Task: estimate the r²SCAN result for tetragonal Au4Si (No. 121).
Answer: net magnetization 0.00 μB per atom

Q: What does GGA-PBEsol give for tetragonal CoGaHf4 (No. 124)?
A: The net magnetization is 0.00 μB per atom.